Simulation summary

Cu2Al2Te3Se (C2) / r²SCAN+rVV10 and r²SCAN (remark: signs depend on the cell's orientation) / piezoelectric stress coefficient (e14) -0.02 C/m² / piezoelectric stress coefficient (e16) 0.01 C/m² / piezoelectric stress coefficient (e21) 0.01 C/m² / piezoelectric stress coefficient (e22) 0.01 C/m² / piezoelectric stress coefficient (e23) -0.01 C/m² / piezoelectric stress coefficient (e25) -0.02 C/m²
AgInTeSe (Cc) / r²SCAN+rVV10 / mean on site force constant (Ag) 50 N/m / mean on site force constant (In) 124 N/m / mean on site force constant (Te) 112 N/m / mean on site force constant (Se) 116 N/m
ZrTe₃O₈ (Ia-3, No. 206) / hybrid DFT (HSE06) / electronic permittivity 4.10 / refractive index 2.02 / birefringence 0.000 / reflectance below the gap 0.115 / electronic polarisability 22.4 Å³ per formula unit
olivine Mn₂GeS₄ / DFT (r2SCAN) / rms displacement at 298 K (S, a) 0.099 Å / rms displacement at 298 K (S, b) 0.100 Å / rms displacement at 298 K (S, c) 0.091 Å
orthorhombic TiSm₂O₅ / DFT (r2SCAN) (remark: 4f levels left out) / energy above hull 0.0 meV/atom / density 6.25 g/cm³
NiSb₂F₁₂ (P-1, No. 2) / r²SCAN+U+rVV10 / vibrational free energy (50 K) 58 meV/atom / vibrational free energy (100 K) 56 meV/atom / vibrational free energy (200 K) 44 meV/atom / vibrational free energy (298 K) 24 meV/atom / vibrational free energy (600 K) -75 meV/atom / vibrational free energy (1000 K) -263 meV/atom
AlSr₃P₃ (Pnma, No. 62), at a temperature of 600 K / r²SCAN+rVV10 / cubic forces at classical thermal displacements percent of harmonic 26 / four phonon percent of heat carrying phonons scattering 8 / tunnelling percent of conductivity 16
C₆H₁₂N₆O₁₀Zn (P-1, No. 2) / r²SCAN+rVV10 / rms displacement along one axis at 298 K (Zn) 0.128 Å / rms displacement along one axis at 298 K (C) 0.122 Å / rms displacement along one axis at 298 K (O) 0.160 Å / rms displacement along one axis at 298 K (N) 0.132 Å / rms displacement along one axis at 298 K (H) 0.196 Å
Ga₂TeSe₂ (Cc, No. 9) / r²SCAN+rVV10 and r²SCAN / elastic constant (C44) 19.6 GPa / elastic constant (C55) 19.1 GPa / elastic constant (C66) 16.9 GPa / elastic constant (C15) -1.5 GPa / elastic constant (C25) -0.7 GPa / elastic constant (C35) -1.4 GPa
TiZrPb₂O₆ (P4mm, No. 99) / DFT (r2SCAN) / thermal expansion at 300 K (a) 14.7 ppm/K / thermal expansion at 300 K (b) 14.7 ppm/K / thermal expansion at 300 K (c) -19.7 ppm/K
Ga₄HgAs₄S (R3m, No. 160) / DFT (r2SCAN) (remark: signs depend on the cell's orientation) / piezoelectric strain coefficient (d15) 2.1 pC/N / piezoelectric strain coefficient (d22) 1.0 pC/N / piezoelectric strain coefficient (d31) 0.8 pC/N / piezoelectric strain coefficient (d33) 0.0 pC/N
LiMnO₅As (P-1, No. 2), at a temperature of 300 K / r²SCAN+U / lattice thermal conductivity 6.8 W/(m K) / isotopically pure lattice thermal conductivity 6.8 W/(m K) / lattice thermal conductivity in 100 nm grains 5.0 W/(m K) / lattice thermal diffusivity 2.4 mm²/s / isochoric heat capacity 2.84 MJ/(m³ K) / heat capacity weighted anharmonic linewidth percent of frequency 2.5